Calculated properties

| compound | symmetry | case | theory | remark | result |
|---|---|---|---|---|---|
| ferroelectric LiNbO$_3$ | - | aluminum interstitial defect | DD-RSH-CAM | a lower state may be missing; the guest may have taken a host atom's site; this method missed its lab check on levels | E$_{ZPL}$ (hole capture, initial charge +2) 5.01 eV; relaxation energy E$_{rel}$ (hole capture, initial charge +2) 0.82 eV; ⟨ħω⟩ (h⁺ capture, initial q = +2) 93 meV; lower limit of the Huang-Rhys parameter for hole capture at q = +2 8.9; crossing-point barrier for nonradiative multiphonon hole capture by the center in charge state +2 5.33 eV; vertical emission energy for radiative hole capture by the +2 state 4.19 eV |
| ferroelectric orthorhombic ZrO$_2$ | - | cerium atom occupying a zirconium lattice site | r²SCAN with HSE06 band edges | not checked against measurements | E$_{ZPL}$ (hole capture, initial charge -1) 3.69 eV; relaxation energy E$_{rel}$ (hole capture, initial charge -1) 0.76 eV; ⟨ħω⟩ (h⁺ capture, initial q = -1) 74 meV; lower limit of the Huang-Rhys parameter for hole capture at q = -1 10.3; crossing-point barrier for nonradiative multiphonon hole capture by the center in charge state -1 2.81 eV; FWHM at room temperature of the luminescence from hole capture by a centre of charge -1 0.59 eV |
| 2H-WSe2 | P63/mmc | Ca on W's site | HSE | - | E$_{ZPL}$ (hole capture, initial charge -2) 1.09 eV; relaxation energy E$_{rel}$ (hole capture, initial charge -2) 0.03 eV; vertical emission energy for radiative hole capture by the -2 state 1.07 eV; FWHM at room temperature of the luminescence from hole capture by a centre of charge -2 0.09 eV |
| alpha-AlF$_3$ | R$\bar{3}$c, rhombohedral | boron atom occupying an aluminum lattice site | HSE | - | zero-phonon line (ZPL) for electron capture at q = +1 8.77 eV; lattice reorganization energy λ (e⁻ capture, initial q = +1) 2.50 eV; ⟨ħω⟩ (e⁻ capture, initial q = +1) 66 meV; Huang–Rhys factor (lower bound) for electron capture in the +1 charge state 37.7; classical electron capture barrier ΔE$_b$ (initial charge +1) 3.93 eV; luminescence band maximum for radiative capture of an electron by the defect with charge +1 6.27 eV |
| trigonal Te | P3$_1$21, trigonal | boron interstitial defect | HSE | an unsure finite-size correction; a lower state may be missing; a charge may not be stable; this method missed its lab check on levels | E$_{ZPL}$ (hole capture, initial charge -1) 0.42 eV |
| cristobalite-like GeSe2 | I-42d | In on Ge's site | HSE | a lower state may be missing; a charge may not be stable; not checked against measurements | zero-phonon line (ZPL) for electron capture at q = 0 2.17 eV; lattice reorganization energy λ (e⁻ capture, initial q = 0) 0.27 eV; ⟨ħω⟩ (e⁻ capture, initial q = 0) 22 meV; Huang–Rhys factor (lower bound) for electron capture in the 0 charge state 12.1; classical electron capture barrier ΔE$_b$ (initial charge 0) 3.38 eV; luminescence band maximum for radiative capture of an electron by the defect with charge 0 1.90 eV |
| zinc blende AlAs | - | barium atom occupying an aluminum lattice site | r²SCAN with HSE06 band edges | this method missed its lab check on levels | E$_{ZPL}$ (hole capture, initial charge -1) 1.24 eV; relaxation energy E$_{rel}$ (hole capture, initial charge -1) 0.26 eV; ⟨ħω⟩ (h⁺ capture, initial q = -1) 28 meV; lower limit of the Huang-Rhys parameter for hole capture at q = -1 9.1; crossing-point barrier for nonradiative multiphonon hole capture by the center in charge state -1 0.95 eV; FWHM at room temperature of the luminescence from hole capture by a centre of charge -1 0.28 eV |
| 2H-WS$_2$ | P6$_3$/mmc, hexagonal | aluminum atom occupying a tungsten lattice site | r²SCAN+rVV10 with HSE06 band edges | a lower state may be missing; the carriers may be the host's own; this method missed its lab check on levels | zero-phonon line (ZPL) for electron capture at q = 0 1.21 eV; lattice reorganization energy λ (e⁻ capture, initial q = 0) 0.06 eV; PL FWHM (300 K, electron capture, initial charge 0) 0.13 eV |
| wurtzite CdSe | P63mc | Ta on Cd's site | r²SCAN+rVV10 with HSE06 band edges | an unsure finite-size correction | zero-phonon line (ZPL) for electron capture at q = +3 0.92 eV; lattice reorganization energy λ (e⁻ capture, initial q = +3) 0.24 eV; ⟨ħω⟩ (e⁻ capture, initial q = +3) 22 meV; Huang–Rhys factor (lower bound) for electron capture in the +3 charge state 11.0; classical electron capture barrier ΔE$_b$ (initial charge +3) 0.47 eV; PL FWHM (300 K, electron capture, initial charge +3) 0.27 eV |
| cassiterite (SnO$_2$) | - | silver interstitial defect | HSE | a lower state may be missing; this method missed its lab check on levels | zero-phonon line (ZPL) for electron capture at q = +2 1.61 eV; lattice reorganization energy λ (e⁻ capture, initial q = +2) 1.12 eV; ⟨ħω⟩ (e⁻ capture, initial q = +2) 58 meV; classical electron capture barrier ΔE$_b$ (initial charge +2) 0.05 eV |
| hexagonal BN | - | rhenium atom occupying a boron lattice site | HSE | - | zero-phonon line (ZPL) for electron capture at q = +1 3.24 eV; lattice reorganization energy λ (e⁻ capture, initial q = +1) 0.48 eV; ⟨ħω⟩ (e⁻ capture, initial q = +1) 111 meV; classical electron capture barrier ΔE$_b$ (initial charge +1) 4.01 eV; luminescence band maximum for radiative capture of an electron by the defect with charge +1 2.77 eV; PL FWHM (300 K, electron capture, initial charge +1) 0.55 eV |
| rutile GeO$_2$ | P4$_2$/mnm, tetragonal | indium atom occupying a germanium lattice site | DD-RSH-CAM | this method missed its lab check on levels | zero-phonon line (ZPL) for electron capture at q = 0 3.83 eV; lattice reorganization energy λ (e⁻ capture, initial q = 0) 1.50 eV; ⟨ħω⟩ (e⁻ capture, initial q = 0) 60 meV; Huang–Rhys factor (lower bound) for electron capture in the 0 charge state 24.9; classical electron capture barrier ΔE$_b$ (initial charge 0) 0.90 eV; luminescence band maximum for radiative capture of an electron by the defect with charge 0 2.33 eV |
| YAG (Y$_3$Al$_5$O$_{12}$) | - | tungsten atom occupying an aluminum lattice site, lattice site of multiplicity 16 and Wyckoff letter a, bonded to 6 O, bond lengths averaging 1.92 Å | r²SCAN with HSE06 band edges | - | E$_{ZPL}$ (hole capture, initial charge +1) 3.43 eV; relaxation energy E$_{rel}$ (hole capture, initial charge +1) 1.06 eV; ⟨ħω⟩ (h⁺ capture, initial q = +1) 85 meV; lower limit of the Huang-Rhys parameter for hole capture at q = +1 12.5; crossing-point barrier for nonradiative multiphonon hole capture by the center in charge state +1 1.34 eV; FWHM at room temperature of the luminescence from hole capture by a centre of charge +1 0.73 eV |
| diamond cubic Si | Fd-3m | Cd on Si's site | HSE | - | zero-phonon line (ZPL) for electron capture at q = 0 0.64 eV; lattice reorganization energy λ (e⁻ capture, initial q = 0) 0.15 eV; ⟨ħω⟩ (e⁻ capture, initial q = 0) 46 meV; Huang–Rhys factor (lower bound) for electron capture in the 0 charge state 3.2; classical electron capture barrier ΔE$_b$ (initial charge 0) 0.41 eV; luminescence band maximum for radiative capture of an electron by the defect with charge 0 0.49 eV |
| InAl$_7$N$_8$ | Cm, monoclinic | iron atom occupying an aluminum lattice site, ordered-alloy cell, site 2a, N coordination number 4, mean interatomic distance to these N atoms 1.91 Å | HSE | this method missed its lab check on levels | E$_{ZPL}$ (hole capture, initial charge -1) 2.97 eV; relaxation energy E$_{rel}$ (hole capture, initial charge -1) 0.69 eV; ⟨ħω⟩ (h⁺ capture, initial q = -1) 82 meV; lower limit of the Huang-Rhys parameter for hole capture at q = -1 8.4; crossing-point barrier for nonradiative multiphonon hole capture by the center in charge state -1 1.89 eV; vertical emission energy for radiative hole capture by the -1 state 2.28 eV |
| ferroelectric orthorhombic HfO$_2$ | - | carbon atom occupying a hafnium lattice site | DD-RSH-CAM | a charge may not be stable | zero-phonon line (ZPL) for electron capture at q = +1 5.38 eV; lattice reorganization energy λ (e⁻ capture, initial q = +1) 1.53 eV; ⟨ħω⟩ (e⁻ capture, initial q = +1) 54 meV; Huang–Rhys factor (lower bound) for electron capture in the +1 charge state 28.0; classical electron capture barrier ΔE$_b$ (initial charge +1) 2.43 eV; luminescence band maximum for radiative capture of an electron by the defect with charge +1 3.85 eV |
| MgAl$_2$O$_4$ spinel | - | beryllium atom occupying an aluminum lattice site | HSE | a lower state may be missing; not checked against measurements | zero-phonon line (ZPL) for electron capture at q = 0 5.77 eV; lattice reorganization energy λ (e⁻ capture, initial q = 0) 1.38 eV; ⟨ħω⟩ (e⁻ capture, initial q = 0) 77 meV; Huang–Rhys factor (lower bound) for electron capture in the 0 charge state 17.9; classical electron capture barrier ΔE$_b$ (initial charge 0) 3.51 eV; luminescence band maximum for radiative capture of an electron by the defect with charge 0 4.39 eV |
| HfZrO$_4$ | Cmmm, orthorhombic | tungsten atom occupying a hafnium lattice site | DD-RSH-CAM | - | E$_{ZPL}$ (hole capture, initial charge +1) 3.60 eV; relaxation energy E$_{rel}$ (hole capture, initial charge +1) 1.25 eV; ⟨ħω⟩ (h⁺ capture, initial q = +1) 82 meV; lower limit of the Huang-Rhys parameter for hole capture at q = +1 15.2; crossing-point barrier for nonradiative multiphonon hole capture by the center in charge state +1 1.10 eV; vertical emission energy for radiative hole capture by the +1 state 2.35 eV |
| sinoite (Si$_2$ON$_2$) | - | chlorine atom occupying a nitrogen lattice site | DD-RSH-CAM | a charge may not be stable | E$_{ZPL}$ (hole capture, initial charge -1) 5.38 eV; relaxation energy E$_{rel}$ (hole capture, initial charge -1) 1.68 eV; vertical emission energy for radiative hole capture by the -1 state 3.70 eV; FWHM at room temperature of the luminescence from hole capture by a centre of charge -1 0.85 eV |
| monoclinic As$_2$Se$_3$ | P2$_1$/c, monoclinic | carbon interstitial defect | HSE | a lower state may be missing; a charge may not be stable; this method missed its lab check on levels | E$_{ZPL}$ (hole capture, initial charge -1) 1.22 eV; relaxation energy E$_{rel}$ (hole capture, initial charge -1) 0.35 eV; vertical emission energy for radiative hole capture by the -1 state 0.87 eV; FWHM at room temperature of the luminescence from hole capture by a centre of charge -1 0.34 eV |
| quartz (SiO$_2$) | P3$_2$21, trigonal | sulfur atom occupying an oxygen lattice site | HSE | - | zero-phonon line (ZPL) for electron capture at q = +1 6.28 eV; lattice reorganization energy λ (e⁻ capture, initial q = +1) 1.09 eV; ⟨ħω⟩ (e⁻ capture, initial q = +1) 89 meV; Huang–Rhys factor (lower bound) for electron capture in the +1 charge state 12.2; classical electron capture barrier ΔE$_b$ (initial charge +1) 6.21 eV; luminescence band maximum for radiative capture of an electron by the defect with charge +1 5.19 eV |
| beta-Si3N4 | P63/m | Sc on Si's site | r²SCAN with HSE06 band edges + a polaron self-interaction correction | this method missed its lab check on levels | zero-phonon line (ZPL) for electron capture at q = 0 4.82 eV; lattice reorganization energy λ (e⁻ capture, initial q = 0) 0.75 eV; ⟨ħω⟩ (e⁻ capture, initial q = 0) 88 meV; Huang–Rhys factor (lower bound) for electron capture in the 0 charge state 8.5; classical electron capture barrier ΔE$_b$ (initial charge 0) 5.53 eV; PL FWHM (300 K, electron capture, initial charge 0) 0.63 eV |
| zinc-blende CdS | F-43m | interstitial Co | r²SCAN with HSE06 band edges | a lower state may be missing | E$_{ZPL}$ (hole capture, initial charge +1) 1.26 eV; relaxation energy E$_{rel}$ (hole capture, initial charge +1) 0.90 eV; ⟨ħω⟩ (h⁺ capture, initial q = +1) 15 meV; lower limit of the Huang-Rhys parameter for hole capture at q = +1 59.4; crossing-point barrier for nonradiative multiphonon hole capture by the center in charge state +1 0.04 eV |
| YAl3N4 | Cm | Cr on Y's site, an ordered alloy | r²SCAN with HSE06 band edges | this method missed its lab check on levels | E$_{ZPL}$ (hole capture, initial charge 0) 2.56 eV; relaxation energy E$_{rel}$ (hole capture, initial charge 0) 0.70 eV; ⟨ħω⟩ (h⁺ capture, initial q = 0) 79 meV; lower limit of the Huang-Rhys parameter for hole capture at q = 0 8.9; crossing-point barrier for nonradiative multiphonon hole capture by the center in charge state 0 1.22 eV; FWHM at room temperature of the luminescence from hole capture by a centre of charge 0 0.58 eV |